DFT results

Crystal  Space group  Method  Result
Ti2MoNi  P4/mmm  r2SCAN  Bader partial charge averaged over Ti sites 1.19 e; Bader partial charge averaged over Mo sites -1.13 e; Bader partial charge averaged over Ni sites -1.26 e
Ba2LaTi2O7  I4/mmm  r²SCAN+U  Bader partial charge averaged over Ba sites 1.53 e; Bader partial charge averaged over La sites 2.16 e; Bader partial charge averaged over Ti sites 2.21 e; Bader partial charge averaged over O sites -1.38 e
Sc4GeBiSe2  P2/m  r2SCAN  Bader partial charge averaged over Sc sites 1.60 e; Bader partial charge averaged over Ge sites -1.94 e; Bader partial charge averaged over Bi sites -1.52 e; Bader partial charge averaged over Se sites -1.47 e
NiPtSi2  P21/m  r2SCAN  Bader partial charge averaged over Ni sites -0.31 e; Bader partial charge averaged over Pt sites -1.35 e; Bader partial charge averaged over Si sites 0.83 e
Ti6RhZn5  Immm  r2SCAN  Bader partial charge averaged over Ti sites 1.18 e; Bader partial charge averaged over Rh sites -1.96 e; Bader partial charge averaged over Zn sites -1.02 e
Zr2Co3Cu  P63/mmc  r2SCAN  Bader partial charge averaged over Zr sites 1.37 e; Bader partial charge averaged over Co sites -0.66 e; Bader partial charge averaged over Cu sites -0.75 e
La3Zn4In2  C2/m  r2SCAN  Bader partial charge averaged over La sites 1.37 e; Bader partial charge averaged over Zn sites -0.59 e; Bader partial charge averaged over In sites -0.88 e
La3PdPt2  R-3c  r2SCAN  Bader partial charge averaged over La sites 1.44 e; Bader partial charge averaged over Pd sites -1.15 e; Bader partial charge averaged over Pt sites -1.58 e
B2 YbCd  -  r2SCAN  Bader partial charge averaged over Yb sites 1.22 e; Bader partial charge averaged over Cd sites -1.22 e
Nb2CoSi2  C2/m  r2SCAN  Bader partial charge averaged over Nb sites 1.03 e; Bader partial charge averaged over Co sites -0.82 e; Bader partial charge averaged over Si sites -0.62 e
C12H8P8  P-1  r²SCAN+rVV10  Bader partial charge averaged over C sites -0.22 e; Bader partial charge averaged over H sites 0.07 e; Bader partial charge averaged over P sites 0.27 e
BTe  R-3m  r²SCAN+rVV10  Bader partial charge averaged over B sites 0.05 e; Bader partial charge averaged over Te sites -0.05 e
GdSb2O4I  P4/mmm  r2SCAN  Bader partial charge averaged over Gd sites 2.20 e; Bader partial charge averaged over Sb sites 1.87 e; Bader partial charge averaged over O sites -1.34 e; Bader partial charge averaged over I sites -0.57 e
C18H18O4S2  C2  r²SCAN+rVV10  Bader partial charge averaged over C sites 0.18 e; Bader partial charge averaged over H sites 0.07 e; Bader partial charge averaged over O sites -1.19 e; Bader partial charge averaged over S sites 0.15 e
NaUVO5  C2/c  r²SCAN+U  Bader partial charge averaged over Na sites 0.91 e; Bader partial charge averaged over U sites 2.86 e; Bader partial charge averaged over V sites 2.15 e; Bader partial charge averaged over O sites -1.18 e
RbV2SbO8  Pnma  r2SCAN  Bader partial charge averaged over Rb sites 0.90 e; Bader partial charge averaged over V sites 2.28 e; Bader partial charge averaged over Sb sites 3.19 e; Bader partial charge averaged over O sites -1.08 e
Ca3Pd2As3  Cmcm  r2SCAN  Bader partial charge averaged over Ca sites 1.43 e; Bader partial charge averaged over Pd sites -0.71 e; Bader partial charge averaged over As sites -0.95 e
La4PdIn  C2/c  r2SCAN  Bader partial charge averaged over La sites 0.77 e; Bader partial charge averaged over Pd sites -1.41 e; Bader partial charge averaged over In sites -1.68 e
NbPtGa2  P4/mmm  r2SCAN  Bader partial charge averaged over Nb sites 1.05 e; Bader partial charge averaged over Pt sites -1.30 e; Bader partial charge averaged over Ga sites 0.12 e
C30H30O6S2  C2  r²SCAN+rVV10  Bader partial charge averaged over C sites 0.09 e; Bader partial charge averaged over H sites 0.06 e; Bader partial charge averaged over O sites -1.21 e; Bader partial charge averaged over S sites 1.37 e
PdTeO4  P2_1/c  r2SCAN  Bader partial charge averaged over Pd sites 1.21 e; Bader partial charge averaged over Te sites 3.32 e; Bader partial charge averaged over O sites -1.13 e
PdC6N4H8Cl2  P-1  r²SCAN+rVV10  Bader partial charge averaged over Pd sites 0.79 e; Bader partial charge averaged over C sites 0.30 e; Bader partial charge averaged over N sites -0.80 e; Bader partial charge averaged over H sites 0.22 e; Bader partial charge averaged over Cl sites -0.57 e
Ba8Ag2In3  Cmmm  r2SCAN  Bader partial charge averaged over Ba sites 1.01 e; Bader partial charge averaged over Ag sites -1.57 e; Bader partial charge averaged over In sites -1.64 e
Sc2ReSi2  P4/mbm  r2SCAN  Bader partial charge averaged over Sc sites 1.54 e; Bader partial charge averaged over Re sites -0.99 e; Bader partial charge averaged over Si sites -1.05 e
Rb2ZnO2  P21/c  r2SCAN  Bader partial charge averaged over Rb sites 0.81 e; Bader partial charge averaged over Zn sites 1.10 e; Bader partial charge averaged over O sites -1.36 e
Pt2AuZn2  P4/mbm  r2SCAN  Bader partial charge averaged over Pt sites -0.63 e; Bader partial charge averaged over Au sites -0.10 e; Bader partial charge averaged over Zn sites 0.68 e
BaYB12  Fm-3m  r2SCAN  Bader partial charge averaged over Ba sites 1.36 e; Bader partial charge averaged over Y sites 1.98 e; Bader partial charge averaged over B sites -0.28 e
Ru2ZnSb  Fm-3m  r2SCAN  Bader partial charge averaged over Ru sites -0.50 e; Bader partial charge averaged over Zn sites 0.48 e; Bader partial charge averaged over Sb sites 0.51 e
Ba2Pd4Zn3Ga  P-4m2  r2SCAN  Bader partial charge averaged over Ba sites 1.27 e; Bader partial charge averaged over Pd sites -0.80 e; Bader partial charge averaged over Zn sites 0.15 e; Bader partial charge averaged over Ga sites 0.22 e
rock-salt dysprosium monoantimonide  -  r²SCAN+rVV10  Bader partial charge averaged over Dy sites 1.63 e; Bader partial charge averaged over Sb sites -1.63 e
Ta2Nb6Mo  P-1  r2SCAN  Bader partial charge averaged over Ta sites -0.13 e; Bader partial charge averaged over Nb sites 0.14 e; Bader partial charge averaged over Mo sites -0.60 e
La3PdAg2In3  P-62m  r2SCAN  Bader partial charge averaged over La sites 1.40 e; Bader partial charge averaged over Pd sites -1.10 e; Bader partial charge averaged over Ag sites -1.09 e; Bader partial charge averaged over In sites -0.30 e